Crystal	Space group	System	Theory	Remark	ΔEf [eV]
La2PdCu3Al4	P-4m2	neutral La-on-Cu antisite (4-fold site), 40-atom cell, from the pure elements	PBEsol	-	1.23
LaSc3O6	R3	neutral La vacancy, 40-atom cell, from the pure elements	PBEsol	-	12.32
CrCuAl	P4/nmm	neutral Cu vacancy, 24-atom cell, from the pure elements	HSE06	doubtful: it includes the strain energy of another functional's geometry	0.89
ordered GaSe0.625S0.375	P3m1	neutral Se vacancy (site 4 of 5), 48-atom cell, from the pure elements	LDA	doubtful: it includes the strain energy of another functional's geometry	2.72
TaMo3S7Te	P3m1	neutral Mo vacancy (site 1 of 3), 36-atom cell, from the pure elements	PET-OMat-S (machine-learned potential)	doubtful: it includes the strain energy of another functional's geometry	3.66
Ge7Si4C3	R3m	neutral Si vacancy (site 2 of 4), 42-atom cell, from the pure elements	r2SCAN	-	0.83
Ni2AuGa	P4/mmm	neutral Au-on-Ni antisite, 32-atom cell, from the pure elements	PBEsol	-	0.52
NbMo5PtAg	Pmm2	neutral Mo vacancy (site 3 of 3), 32-atom cell, from the pure elements	r2SCAN+rVV10+SOC	doubtful: it includes the strain energy of another functional's geometry	1.95
ordered Ga0.5Al0.5As0.875Sb0.125	Cm	neutral As vacancy (site 1 of 7), 32-atom cell, from the pure elements	LDA	doubtful: it includes the strain energy of another functional's geometry	3.16
In3Ga4P6As	Cm	neutral As-on-Ga antisite (site 4 of 4), 28-atom cell, from the pure elements	SevenNet-l3i5 (machine-learned potential)	-	1.60
AuBiO2	C2/m	neutral Au vacancy (site 2 of 2), 32-atom cell, from the pure elements	r2SCAN	-	0.91
Be17Hf2	R-3m	neutral Hf vacancy, 38-atom cell, Be-rich	HSE06	doubtful: it includes the strain energy of another functional's geometry	2.73
Po2Bi2Se	R-3m	neutral Po-on-Se antisite, 35-atom cell, from the pure elements	HSE06+D3(BJ)	doubtful: it includes the strain energy of another functional's geometry	0.81
Nb2In	I4/mmm	neutral Nb vacancy, 27-atom cell, Nb-rich	PET-OMAD-S (machine-learned potential)	-	1.75
CdZn2STe2	C222	neutral Te vacancy, 24-atom cell, from the pure elements	r2SCAN	-	2.06
LiF2H	P6_3/mmc	neutral H self-interstitial, 32-atom cell, from the pure elements	PBEsol	-	2.96